First-principles data

ZnCuSi in F-43m, on the lattice of AuCuSi / r2SCAN+D3(BJ) / calculated energy band gap: 0.00 eV
NaLi₂YSb₂ (sodium lithium yttrium antimonide) in P3̄m1, no. 164 / TASK / calculated direct gap E_g,dir: 1.583 eV
HfMoC₂ (hafnium molybdenum carbide) in R3m, no. 160 / r2SCAN / E_f: -0.59 eV/atom
GeSi₅C₆ in C222, no. 21 / PET-OMAD-S (machine-learned potential) / Hill-averaged shear modulus G_H: 167.4 GPa / modulus of elasticity (Hill average): 395.6 GPa / ν_VRH: 0.181 / Vickers hardness (empirical model): 25.28 GPa / isotropic aggregate V_P: 10.75 km s⁻¹ / v_t (polycrystal): 6.703 km s⁻¹